According to PBEsol, Co₃Ni₃Cu₂ (Pmn2₁, No. 31) (2:2 superlattice) has a mean atomic volume of 11 A^3/atom.